Simulation summary

With DFT-r2SCAN, we obtain for the (001) Ir2Rh surface (space group No. 71) (12.1 Å thick film) a surface energy of 3.36 J/m^2.
With PET-MAD-S 1.6 (machine-learned potential), we obtain for Rb2NbBr2I4 (space group C2/m) a bulk modulus B of 12 GPa.
Calculations on O on the N site (ON) (next to 6 Ti) in HfTi2N3 (space group No. 129) (1 in every 24 substituted) with r²SCAN+rVV10 yield a substitution energy of -1.71 eV.
With DFT-r2SCAN, we obtain for the (110) Ni7Cu3 surface (space group No. 12) (10.1 Å thick film) a surface energy of 2.39 J/m^2.
With DFT-PBEsol, we obtain for FeAsO4 (space group No. 5) a length of lattice vector a of 7.461 angstrom, a lattice parameter b of 7.855 angstrom and a unit-cell edge length c of 5.276 angstrom.
Calculations on HfNi2Te3 (space group No. 12) with PET-OMat-S (machine-learned potential) yield an E_form of -0.45 eV per atom.
With DFT-r2SCAN, we obtain for the (11-20) CoPdNi3 surface (space group No. 160) (3.8 Å thick film) a work function Φ of 4.42 eV.
With r²SCAN+SOC, we obtain for Y6GaBi2 (space group No. 157) an electronic DOS in a window of about ±0.4 eV centered on the Fermi energy of 1.244 states/eV per atom.
With DFT-PBEsol, we obtain for the (11-20) NaSmSe2 surface (space group No. 166) (8.4 Å thick film) a work function Φ of 4.58 eV.
With MS-B86bl, we obtain for Os on the Fe site (OsFe) in FeCo4Ga3 (space group No. 123) (1 in every 4 substituted) an electronic DOS in a window of about ±0.4 eV centered on the Fermi energy of 0.449 states/eV per atom, a spin polarization near EF of 15.54 % and a max. atomic spin moment ms of 2.997 μB.
With DFT (LDA), we obtain for Sn on the Sb site (SnSb) in Y6FeSb2 (space group No. 189) (doped with 25% tin) an electronic DOS in a window of about ±0.4 eV centered on the Fermi energy of 1.109 states/eV per atom, a total spin moment ms of the cell of 0.003 μB and a max. atomic spin moment ms of 0.005 μB.
Calculations on the (11-20) In3Ga2PSb4 surface (space group No. 160) (8.8 Å thick film) with HSEsol (remark: doubtful: this k-mesh is coarse for a metal) yield an ionization energy of 5.06 eV.
With DFT-PBEsol, we obtain for Zn2C2P3N (space group Cc) a computed bandgap energy of 0.82 eV.
With HSEsol, we obtain for the (11-20) Y3Se2 surface (space group No. 167) (13.7 Å thick film) a computed bandgap energy of 0.00 eV.
With mBEEF, we obtain for Y3RuGa3Ge2 (space group No. 157) an electronic DOS in a window of about ±0.4 eV centered on the Fermi energy of 0.322 states/eV per atom.
With MEAM (force field), we obtain for the (001) surface of Zr8Cu (space group I4/mmm) (6.3 Å film) a surface energy of 2.42 J/m^2.
With HSE06+D3, we obtain for a two-dimensional structure of tetragonal BiOBr (space group No. 129) (2-layer) an electron affinity χ of 4.58 eV.
With DFT-r2SCAN, we obtain for a neutral Pd vacancy (VPd) in PdTe (space group No. 160) (30-atom host supercell) an average outward displacement of the defect's nearest neighbors of -0.007 angstrom and a maximum displacement of a host atom from its unrelaxed position of 0.108 angstrom.
Calculations on DyCo2Si2 (space group No. 139) with DFT-PBEsol yield an electronic DOS in a window of about ±0.4 eV centered on the Fermi energy of 1.429 states/eV per atom, a spin polarization near EF of -56.34 % and a max. atomic spin moment ms of 4.784 μB.
Calculations on the (11-20) Ir3Ni surface (space group No. 187) (4.0 Å thick film) with DFT-HSE06 yield a work function Φ of 4.50 eV.
Calculations on MgZnGa4O8 (space group R3m) with DFT-HSE06 yield a computed largest gap near EF of 4.009 eV and a computed electronic gap between occupied and empty levels of 4.009 eV. When Zn0.5Mg0.5Ga2O4 (alloy, spinel, Fd-3m) is measured, the optical gap is 4.75 eV (single crystal, pseudo-direct, optical absorption).
With SevenNet-l3i5 (machine-learned potential), we obtain for TiTaMnIr (space group No. 216) a shear modulus (VRH average) of 23.16 GPa, a modulus of elasticity (Hill average) of 67.27 GPa, a C11 of 246.7 GPa, a C12 of 228.7 GPa, a C44 of 42.67 GPa and a νH of 0.452.
With DFT (LDA), we obtain for Ce on the La site (CeLa) in LaCo2 (space group No. 191) (1 in every 8 substituted) an electronic DOS in a window of about ±0.4 eV centered on the Fermi energy of 1.289 states/eV per atom, a spin polarization near EF of -46.62 %, a total spin moment ms of the cell of 8.491 μB and a max. atomic spin moment ms of 0.655 μB.
Calculations on the (101) Co3Si surface (space group No. 140) (6.0 Å thick film) with DFT-PBEsol yield a surface energy of 2.28 J/m^2.